DFT results

Formula	Symmetry	Functional	Result
Ba2AcRhO6	No. 12	DFT-r2SCAN	resistivity times mean free path along worst axis 165 ×10⁻¹⁶ Ω m²; spin polarisation of current -100 %
Sc2AlB2	No. 65	DFT-r2SCAN	resistivity times mean free path along worst axis 28.0 ×10⁻¹⁶ Ω m²
Ca3Mg2Al	No. 65	DFT-r2SCAN	resistivity times mean free path along worst axis 19.7 ×10⁻¹⁶ Ω m²
Pb2AuNpO8	C2/m	DFT-r2SCAN	resistivity times mean free path along worst axis 249 ×10⁻¹⁶ Ω m²; spin polarisation of current -4 %
Ti8BiSb2	No. 12	DFT-r2SCAN	resistivity times mean free path along worst axis 77.4 ×10⁻¹⁶ Ω m²
MgRh2PdB	No. 123	DFT-r2SCAN	resistivity times mean free path along worst axis 14.9 ×10⁻¹⁶ Ω m²; spin polarisation of current -27 %
Ag2Au9Sb	No. 123	DFT-r2SCAN	resistivity times mean free path along worst axis 15.4 ×10⁻¹⁶ Ω m²
CuIn4SnS8	No. 160	DFT-r2SCAN	resistivity times mean free path along worst axis 74.6 ×10⁻¹⁶ Ω m²
Ta4Nb4Mo3	No. 12	DFT-r2SCAN	resistivity times mean free path along worst axis 8.50 ×10⁻¹⁶ Ω m²
LaAu2Bi	No. 194	r2SCAN+rVV10	resistivity times mean free path along worst axis 36.8 ×10⁻¹⁶ Ω m²
Sc6CoAl3	No. 11	DFT-r2SCAN	resistivity times mean free path along worst axis 53.6 ×10⁻¹⁶ Ω m²; spin polarisation of current -29 %
ZrGa3	No. 139	DFT-r2SCAN	resistivity times mean free path along worst axis 16.4 ×10⁻¹⁶ Ω m²